otherwise clean GaAs(001)-c(4×4)β, reaction H* → H(g) (desorption of a radical) at a surface As atom, a neighbouring As bears nothing, the dimer is the middle one of its block, 1.28 nm² cell / RPBE//r²SCAN+rVV10 (remark: not checked against measurements; includes a rearrangement of the surface; the surface rearranged as it relaxed) / desorption energy 1.51 eV
H-precovered 4H-SiC(0001) surface with bilayer steps, bare only where the reaction needs open sites, reaction NH2* → NH2(g) (desorption of a radical) at a surface C atom at a step's edge, H* on an C next to the site, 2.62 nm² cell / r²SCAN+rVV10 (remark: not checked against measurements) / desorption energy 3.01 eV